RuV2Ti2 (I4/mmm)
functional: r²SCAN
colour CIELAB (L*): 80
colour CIELAB (a*): 0.00
colour CIELAB (b*): 0.00
colour CIELAB (C*): 0.00

Nb8Zr3Hf (R3m)
functional: r²SCAN
magnetisation: 0.093 T
spin polarisation at Fermi level: -21 %

LaRu2SbN (Cmcm)
functional: r²SCAN
interband ε2 (0.5 eV): 34
interband ε2 (0.75 eV): 28
interband ε2 (1 eV): 28
interband ε2 (1.25 eV): 25
interband ε2 (1.5 eV): 20
interband ε2 (2 eV): 22

Cr4O9P2 (P21/c)
functional: r²SCAN+U
volume: 11.6 Å³/atom

ZnLa6Sb2 (P-62m)
functional: r²SCAN+rVV10
magnetic moment: 0.63 μB/atom

Fe2MnAl (Immm)
functional: r²SCAN
resistivity times mean free path along worst axis: 60.1 ×10⁻¹⁶ Ω m²

C13H20O6S (P-1)
functional: r²SCAN+rVV10
electron mass (at 18° from [110]): 16 m_e
electron mass (at 8° from c): 33 m_e

CuRh3B2 (C2/m)
functional: r²SCAN
volume: 10.9 Å³/atom

ZnCaOS (P63mc)
functional: r²SCAN
electron effective mass: 0.29 m_e

MnSr4F10 (I4/m)
functional: HSE
calculated band gap: 6.64 eV

cubic Laves phase Al2Ce
functional: r²SCAN
site moments (Ce): 0.95 μB
expt.: ordered moment = 0.53 μB (for Ce)

C10H12O14Y2 (P-1)
functional: r²SCAN+rVV10
shear modulus: 13.6 GPa
Young's modulus: 34.6 GPa
Poisson ratio: 0.27
density: 2.45 g/cm³
hydrostatic bulk modulus: 20.2 GPa
universal anisotropy index: 4.8